Within optB88-vdW, CrFeB₂ in #38 (remark: doubtful: it includes the strain energy of another functional's geometry) is found to have an energy of formation of -0.41 eV per atom.
Within r2SCAN+rVV10, TiIrCoGe in #119 is found to have an energy of formation of -0.55 eV per atom.
Within LDA, NbVSe₅ in #5 (remark: doubtful: it includes the strain energy of another functional's geometry) is found to have an energy of formation of -0.50 eV per atom.
MoRh in #65 was studied in MACE-MPA-0 (machine-learned potential), where its energy of formation equals -0.17 eV per atom.
RhAsTe in #198 was studied in r²SCAN, where its energy of formation equals -0.56 eV per atom.
FeCo₄Pd in #156 was studied in SevenNet-l3i5 (machine-learned potential), where its energy of formation equals 0.09 eV per atom.
SrNb₂O₆ (strontium metaniobate) in #12 was studied in MS0 (remark: doubtful: it includes the strain energy of another functional's geometry), where its energy of formation equals -3.09 eV per atom.
IrB4 in R-3m was studied in HSE06, where its energy of formation equals 0.06 eV per atom.
Within PBEsol, NbAgCoNi₃ in #160 is found to have an energy of formation of -0.13 eV per atom.
Within HSE06, HfFeIrAl in #216 is found to have an energy of formation of -0.70 eV per atom.
Within MACE-MPA-0 (machine-learned potential), CaMgAsBr in P4/nmm is found to have an energy of formation of -1.18 eV per atom.
CsCu₃S₂ in #12 was studied in PET-OMat-S (machine-learned potential), where its energy of formation equals -0.46 eV per atom.